(100) HfF4, ligand transfer F* + AlCl2(CH3) → Cl* + AlFCl(CH3), which hands Cl to a top Hf atom (originally bonded to 6 F), 1.52 nm² surface cell
functional: r2SCAN+rVV10
remark: not checked against measurements
E_ads before reaction (negative = bound): -1.90 eV
energy change of reaction, separated reactants to products after desorption: 0.00 eV
reaction energy before product desorption, relative to the separated reactants: -2.05 eV
E_des(product): 2.05 eV

monoclinic ZrO2 in P2_1/c, titanium-fluorine pair (Ti_Zr–F_i), charge -2, spin 1/2, about C1 symmetry, nucleus: O with 1 Ti at 1.97 Å and 2 Zr at 2.06 to 2.10 Å, 1.97 Å from the atom with the most spin
functional: HSE06 hybrid DFT
principal component of A(¹⁷O) with the smallest absolute value: 2.75 MHz
principal component of A(¹⁷O) with the second-largest magnitude: 3.74 MHz
largest-magnitude principal value of the ¹⁷O hyperfine tensor: 4.48 MHz
core contribution to the ¹⁷O Fermi contact term: -1.66 MHz

rutile TiO2 in P4_2/mnm, manganese incorporated on the titanium sublattice (Mn_Ti), charge -1, spin 2, about D2h symmetry, nucleus: Mn with 6 O at 1.94 to 2.09 Å, part of the defect and with the most spin
functional: DD-PBE0 on HSE06 geometries
Voronoi spin population of the atom: 3.654 electrons

β-Si3N4 in P63/m, interstitial Rh, charge +1, spin 1, about S6 symmetry, nucleus: Rh with 6 N at 2.46 Å and 6 Si at 2.81 Å, part of the defect and with the most spin
functional: PBEsol on HSE06 geometries
remark: transition-metal guests' couplings missed their lab check; the orbital term is left out, and may be large
isotropic ¹⁰³Rh hyperfine coupling a: 45.7 MHz
anisotropic ¹⁰³Rh hyperfine constant b (A∥ = a + 2b): 8.45 MHz

Si, titanium in an interstitial position (Ti_i), charge 0, spin 1, about C3v symmetry, nucleus: Si with 4 Si at 2.33 to 2.41 Å and 1 Ti at 2.47 Å, 2.47 Å from the atom with the most spin, mean of 3 alike
functional: HSE06 hybrid DFT
remark: the ground state is unsure; rough, as it's sensitive to the k-mesh; the isotropic part lacks core polarization
smallest-magnitude principal value of the ²⁹Si hyperfine tensor: 10.8 MHz
median-magnitude eigenvalue of A(²⁹Si): 14.7 MHz
largest-magnitude principal value of the ²⁹Si hyperfine tensor: 14.7 MHz

a-HfO2 with F coverage of 6.7 nm⁻², surface Hf atom (bonded to 5 O and F, and to F of the adsorbate; 3.2 Å below the adsorbate-free surface's top heavy atom) beside reacted ClF3 (split into ClF2 (on Hf) and F (on Hf)), adsorbate coverage of 0.84 per nm²
functional: r2SCAN ΔSCF on r2SCAN+rVV10 geometries
remark: its lab check passed, but had no case like this; one small patch, and a learned potential made the glass; the surface is metastable, as it has a lower form; other products may be lower; less sure for a transition metal in a compound
Hf 4f7/2 core-level shift with respect to the substrate line: 0.62 eV
initial-state part of BE(Hf 4f7/2) − BE(substrate Hf 4f7/2): 0.45 eV
final-state relaxation term in BE(Hf 4f7/2) − BE(substrate Hf 4f7/2): 0.17 eV

elementary step SiH3CH3* → SiH2CH3* + H* on the Si termination of TaSi2(10-12) at 6.5 nm⁻² I precoverage, surface cell area 1.53 nm²
functional: r2SCAN+rVV10//rev-vdW-DF2
remark: the same calculation in rev-vdW-DF2 missed its lab check on clean surfaces' barriers; the barrier may be far too high, as the path may not begin at the reactant's lowest pose; the surface itself rearranges; the layer rearranges into a higher form than its reference, and a lower one may exist; the search may have missed a lower arrangement of the layer; the barrier may be far too high, as the top wasn't joined to the reactant; getting through the layer probably has a higher barrier; no saddle, as the path falls straight to the products
apparent barrier along the proposed path, referenced to the gas-phase reactant: 1.03 eV

Ti substituting for Mo at the coincidence interface of tetragonal MoSi2(110) with bcc Ta(110), one solute atom per 1.06 nm², matched at 3:7 surface cells, rotated by 24.7°, Ta strained by 1.4% and -3.1%
functional: DFT (PBEsol)
remark: the same calculation in r2SCAN missed its lab check; an idealized interface, with no sites tried inside the Ta; the conductor would break within itself first
Rice-Wang ΔW_sep per solute, solute retained on the cleaved MoSi2 surface (< 0 embrittling): -0.49 eV

interstitial H in amorphous InGaZnO4 of low density (4.75 g/cm³), 168-atom sample no. 7, Fermi level at the conduction band minimum, against ½H2
functional: HSE06 (relaxed in HSE06)
remark: a learned potential made the glass; not checked against measurements; includes a lasting rearrangement of the glass
defect formation energy at the lowest-energy site (q = -1, OH beside two trapped electrons): -0.97 eV

CoSi2 in Fm-3m, Al on Si's site near Si on Co's site
functional: r2SCAN meta-GGA
ΔV_rel, 192-site supercell: 10.2 Å^3
shortest defect–Co distance: 2.33 Å
Q_Bader(Al), defect atom: 2.18 e

H/Rh(100) with 3.5 H atoms nm⁻² adsorbed on the originally clean surface, 1.15 nm² surface cell
functional: rev-vdW-DF2//r2SCAN+rVV10
remark: r2SCAN+rVV10 missed its lab check on level shifts
Φ: 5.50 eV
change in work function from the unmodified surface: 0.12 eV

alpha-Al2O3 in R-3c, lanthanum-vacancy pair (La_Al–V_O), total magnetic moment 0 μB for q = 0 and 1 μB for q = -1
functional: r2SCAN meta-GGA
remark: such barriers missed their lab check, and real ones can be far lower
classical electron capture barrier at charge 0 from the configuration coordinate diagram: 0.01 eV
electron capture barrier from Marcus theory (initial charge state 0): 0.01 eV

Ni in Fm-3m, close-packed B-type step (triangular microfacet) on the (111) surface, no reconstruction, monolayer-high, from the (775) vicinal surface with 13.4 Å wide terraces
functional: DFT (PBEsol)
remark: the same calculation in r2SCAN+rVV10 missed its lab check
E_step per period along the step: 415 meV
formation energy per unit length of step edge: 169.7 meV/Å

antipolar orthorhombic Pbca Hf0.5Zr0.5O2 with cation fractions of 6.25% magnesium and 6.25% tungsten, 0 GPa, Hf14Zr14Mg2W2O64 quasirandom supercell, single configuration
functional: r2SCAN+rVV10
remark: not checked against measurements
shortest cell edge in the pseudocubic setting: 4.991 Å
intermediate axis length of the pseudocubic unit cell: 5.053 Å
maximum pseudocubic lattice parameter: 5.217 Å

vacancy on a W site near the interface of amorphous HfO2 on monolayer WSe2, 3.2 Å into monolayer WSe2 from interface 2, site bonded to 6 Se
functional: HSE06+D3(BJ)
remark: one site in one model; this method missed its lab check
Fermi contact coupling of 77Se at the atom carrying the most spin, charge state +1: 28.3 MHz

PtSe2 under SnSSe (S-Sn-Se from the bottom), AbC BaC-stacked bilayer, sites labeled bottom to top, uppercase for anions and lowercase for cations, strained to the same lattice parameter
functional: rev-vdW-DF2
remark: not checked against measurements; sensitive to the choice of valence shells
E − E(AbC AcB): -12.00 meV per unit cell
interlayer gap Δz between the interfacial atomic planes: 2.892 Å

In-Ga-Zn oxide (amorphous, 2:1:3 metal atomic ratio), In atom (bonded to 5 O and 1 H; to 6 O without the defect; 2.03 Å from the defect) at an O vacancy holding two H (charge +2; as one H on metal and a hydroxyl; the missing O was bonded to 3 In and 1 Zn; nearest metals In at 2.1 Å, In at 2.1 Å, Zn at 2.5 Å, In at 2.6 Å and Zn at 3.2 Å)
functional: r2SCAN meta-GGA
remark: such values missed their lab check, which had only other elements; a learned potential made the glass
C_Q (e²qQ/h) of ¹¹⁵In: 76 MHz
asymmetry parameter η of the electric field gradient tensor: 0.79

GaN(0001):Cl (3 Cl per 4 top Ga), reaction Ga(CH3)* + Cl* + CH4(g) → Ga(CH3)2* + HCl(g) at a top Ga atom (originally bonded to 3 N and 2 Cl), 1.05 nm² surface cell
functional: ωB97M-V//r2SCAN+rVV10
remark: not checked against measurements; a state may be metastable; the polar slab has an unscreened field
reaction energy of the ligand's uptake: 4.32 eV

AlH* → Al* + H* on Al-terminated NiAl(100)
functional: harmonic transition-state theory on optB88-vdW//rev-vdW-DF2
remark: the same calculation in rev-vdW-DF2 missed its lab check on barriers
log10 of the forward rate coefficient in s⁻¹ at 200 °C: 8.3
log10 of the forward rate coefficient in s⁻¹ at 300 °C: 9.1
log10 of the forward rate coefficient in s⁻¹ at 400 °C: 9.7
log10 of the reverse rate constant in s⁻¹ at 300 °C, per site at unit coverages: 7.0

the aqueous cleavage of the Si-O bond of Si(OSiH3)(OH)F-OSiH3 (a cluster model of SiO2) by H2F3⁻, 3 further explicit waters, etchant at 1 mol/L, associative path
functional: ωB97M-V/SMD//B3LYP-D4
remark: this method missed its lab check; in ωB97M-V/SMD it lies below a neighboring minimum, so is no barrier from that side
Gibbs free energy of the second transition state (H transfer) relative to the separated reactants at 25 °C: 30.4 kJ/mol

formation of SiH3* and Cl* from SiH3Cl* on the Ni/Si-terminated NiSi(111) slab with CH2CHCH2 preadsorbed at a surface density of 1.7 nm⁻², surface cell area 1.16 nm²
functional: RPBE//rev-vdW-DF2
reverse activation energy relative to the separately adsorbed products: 1.60 eV
saddle-point energy with respect to the gaseous reactant: 0.51 eV

C vacancy near the interface of a SiO2 layer on 4H-SiC(1-100), in 4H-SiC at 0.2 Å from interface 2, a (1O, 3Si)-coordinated site
functional: HSE06 hybrid DFT
remark: one site in one model; one charge is only metastable; the defect moves or rebonds away from this site; includes a wider rearrangement of the stack; this method missed its lab check; includes rebonding
configuration coordinate displacement ΔQ for the 0/-2 transition: 6.6 amu^½ Å

reaction Cu(hfac)(vtms)* → Cu(hfac)* + vtms* on Al-terminated θ-CuAl2(001) precovered with 13.7 H per nm², 1.83 nm² cell, hfac: hexafluoroacetylacetonate, vtms: vinyltrimethylsilane, SiC5H12
functional: RPBE//rev-vdW-DF2
remark: the barrier may be far too high, as the path may not begin at the reactant's lowest pose; the saddle has no imaginary mode on a rigid slab; the surface itself rearranges; the layer rearranges into a higher form than its reference, and a lower one may exist; may include a further rebuilding of the surface; further bonds break past the saddle
saddle-point energy with respect to the gaseous reactant: 1.83 eV

β-Ga2O3 in C2/m, titanium-hydrogen pair (Ti_Ga–H_i), charge +1, spin 1/2, on the Ga site with 6 O at a mean 2.00 Å, about C1 symmetry, nucleus: Ti with 6 O at 1.95 to 2.21 Å, part of the defect and with the most spin
functional: DD-PBE0 on HSE06 geometries
remark: transition-metal guests' couplings missed their lab check; much of the isotropic part may be the PAW potential's error; the orbital term is left out, and may be large
⁴⁷Ti isotropic hyperfine coupling constant: 44.9 MHz